Computed values

Formula & Symmetry & Case & Functional & Remark & Result \\
\hline
clean GaAs(110) & - & C atom (bonded to 3 H and N; one of 8 alike) of intact adsorbed Zr(NMe2)4, adsorbed at a surface density of 0.74 × 10¹⁴ per cm² & PBEsol ΔSCF on r²SCAN+rVV10 geometries & its lab check passed, but had no case like this & C 1s binding energy (referenced to the vacuum level of the adsorbate-free surface, calibrated to one measured line) 291.01 eV \\
wet-etch step in which aqueous HF$_{2}$⁻ and NH$_{4}$⁺ together break the Ge-Si bond of the SiGe model Ge(SiH$_{3}$)$_{3}$-SiH$_{3}$ & - & direct mechanism with no adduct intermediate, 3 additional explicit waters, preformed etchant complex at 1 mol/L & r²SCAN-D4/SMD//B3LYP-D4 & this method missed its lab check; ωB97M-V's barriers for Ge and SiGe are far above those from measured etch rates & activation free energy at 25 °C (largest rise from the reactants or any earlier minimum) 182.4 kJ/mol; log10 of the Eyring rate constant per bond (s⁻¹) at 25 °C and 1 M preassociated etchant -19.2 \\
F on S's site in free-standing monolayer MoS2 (2H) under 2% biaxial compression & - & - & HSE06 hybrid DFT & such sites, shapes and spins missed their lab check & distance from F to the nearest Mo atom, charge state q = -1 2.15 angstrom; atomic charge of F by Bader partitioning, total charge -1 -0.74 e \\
Nb2N & P-31m & Bi migration by the vacancy mechanism, on Nb's site, paired with a vacancy of Nb & r2SCAN meta-GGA & not checked against measurements; activation energies built on it missed their lab check & migration barrier within the (001) plane 4.26 eV; upper-bound activation energy for migration in three dimensions 4.72 eV; highest saddle-point energy for solute jumps, relative to the most stable solute–vacancy pair 4.25 eV \\
sapphire (alumina) & - & Ag$_{Al}$, charge -1, spin 1/2, about C1 symmetry, nucleus: O with 3 Al at 1.79 to 1.91 Å and 1 Ag at 2.08 Å, 2.08 Å from the atom with the most spin & DD-PBE0 on HSE06 geometries & - & isotropic hyperfine parameter a for ¹⁷O -22.5 MHz; ¹⁷O anisotropic HFCC A$_{aniso}$ (A∥ = A$_{iso}$ + 2A_aniso) -11.1 MHz; ¹⁷O quadrupolar coupling constant C$_{Q}$ 1.89 MHz; Voronoi atomic spin population ρ 0.057 electrons \\
O out-diffusion at the Al-terminated θ-CuAl$_{2}$(001) surface & - & O overlayer of areal density 9.6 nm⁻² (7 atoms per cell), most weakly held atom rising from its optimal site 2.15 to 5 Å beneath the surface to its optimal site no more than 2.15 Å beneath it, remainder left adsorbed & r²SCAN+rVV10 on rescaled rev-vdW-DF2 geometries & not checked against measurements; the layer reconstructs the surface, and other reconstructions may be lower; a whole plane shifted sideways, so it may depend on the slab's size; a lower minimum on the inner side makes the barrier from there higher; not the effective barrier, as the route passes a lower minimum that would trap the atom & energy of the saddle point relative to the starting site, without zero-point energy 0.70 eV \\
freestanding (100)-oriented ZrO$_{2}$ thin film 6 cation layers thick, cut from the ferroelectric orthorhombic Pca2_1 phase & - & polar axis c, 1×2 cell, bare, 1 Ta for Zr and 1 N for O per 51 Å² cell, dopants in the second cation layer & one-shot HSE06 on r²SCAN+rVV10 orbitals and geometries & not checked against measurements; the doped film is only metastable & E$_{sol}$ (monoclinic TaON consumed, monoclinic ZrO$_{2}$ released) 0.359 eV per Ta \\
RuSi (ruthenium monosilicide) & No. 221 & equitriaxial tensile stress state & r2SCAN meta-GGA & past the first instability in r2SCAN & hydrostatic tensile stress at a mean linear strain of 18% 40.2 GPa \\
single C atom inserted into amorphous Ti$_{35}$Al$_{15}$N$_{50}$ & - & one supercell, at the highest saddle point of the lowest-barrier percolating path, neighbors N 1.81, Ti 2.00, Ti 2.02, Ti 2.06, Ti 2.19, Ti 2.24 Å, no zero-point energy & PBEsol on rescaled r²SCAN geometries & not checked against measurements; a site's energy may be too low, if the glass itself settled; a most stable site has a host atom moved to another place, and a lower one may have been missed; an unconverged hop may be higher; for H in metallic glasses such barriers are mostly above the measured ones; a learned potential made the glass & diffusion activation energy E$_{D}$ 3.43 eV \\
ZrCp2Cl2 adsorbed on Al-terminated D023-ZrAl3(110) & - & - & r²SCAN+rVV10//rev-vdW-DF2 & the same calculation in rev-vdW-DF2 missed its lab check & ΔE$_{ads}$ (negative for stable adsorption) -1.04 eV; energy of formation from Zr(s), CH$_{4}$(g), HCl(g) and H$_{2}$(g) 6.57 eV \\
reaction Ni(acac)* → Ni* + acac* on Al-terminated NiAl(100) & - & acac: acetylacetonate & harmonic transition-state theory on r²SCAN+rVV10//rev-vdW-DF2 & the same calculation in rev-vdW-DF2 missed its lab check on barriers; the saddle is mainly another motion than the bond's breaking & decadic logarithm of the forward rate coefficient in s⁻¹ at 200 °C 9.9; decadic logarithm of the forward rate coefficient in s⁻¹ at 300 °C 10.4; decadic logarithm of the forward rate coefficient in s⁻¹ at 400 °C 10.7; log₁₀(k_−1/s⁻¹), reverse step, per site with θ = 1 for each reacting adsorbate, T = 300 °C 8.9 \\
an adlayer of IrCp on Ir(100) & - & 1.86 nm² cell & optB88-vdW//rev-vdW-DF2 & not checked against measurements; a forced packing, past saturation & ΔE$_{f}$ per adsorbate at 5.4 nm^-2 vs. Ir(s), CH$_{4}$(g), H$_{2}$(g), mean 5.68 eV \\
ordered Hf$_{0.5}$Zr$_{0.5}$O$_{2}$ & No. 7 & Al$_{Hf}$, total magnetic moment 2 μB for q = +1 and 1 μB for q = 0 & HSE06 hybrid DFT & the same atoms are lower as another defect; from an extrapolated curve; such values missed their lab check & structural relaxation energy of the q = +1 state from the atomic positions of the q = 0 state 1.04 eV; dimensionless Huang–Rhys coupling constant S for the defect relaxing in charge state +1 from its charge 0 geometry 33 \\
O(2×2)/Ru(0001) surface with hcp-site O at 1/4 ML coverage & - & N atom (bonded to 2 C and Hf; N-C 1.45 to 1.46 Å, N-Hf 2.06 Å) of intact adsorbed Hf(NEt2)4, adsorbed at a surface density of 0.57 × 10¹⁴ per cm² & r²SCAN on r²SCAN+rVV10 geometries & - & Bader charge on N in the ground state -1.28 e \\
amorphous SiO$_{2}$ surface with 4.1 OH groups per nm² & - & band of the Si-O stretch of OH bonded to Si (mixed with the motion of the slab's own bonds; the higher in wavenumber of 2 such; one mode per cell) at the reacting site before the step O-H* + O-Si(nPr)Cl2* → (O)2Si(nPr)Cl* + HCl (earlier: Si(nPr)Cl3 binds at O-H and loses Cl as HCl), supercell cross-section 1.5 nm² & rev-vdW-DF2 & not checked against measurements; one small patch, and a learned potential made the glass & I$_{IR}$ per cell (E ⊥ surface) 140 km/mol \\
hydroxylated monoclinic HfO$_{2}$($\bar{1}$11), with 2.3 terminal OH and 2.3 bridging OH per nm² & - & reaction O-H* + ZnMe2 → O-ZnMe* + CH4 (first ligand exchange), slab area 1.31 nm² per cell & HSE06-D3(BJ)//r²SCAN+rVV10 & the reference surface relaxed to a lower form & calculated E$_{gap}$ (thin slab, incl. surface states, before reaction) 5.86 eV; energy of the slab's highest occupied state with respect to vacuum prior to reaction -7.54 eV; lowest unoccupied energy level of the starting slab with respect to vacuum -1.68 eV; calculated band gap of the thin slab at the transition state (surface states included) 5.26 eV; calculated final-state band gap E$_{g}$ of the thin slab (with surface states, without any gas-phase product) 5.46 eV; highest occupied level of the slab relative to the vacuum level after the reaction and removal of any gaseous product -6.90 eV \\